When rhombohedral LaAg$_2$Zn [R-3m] is calculated with GGA-PBEsol, the lowest zone-centre optic mode frequency (negative when imaginary) is 33.63 cm^-1.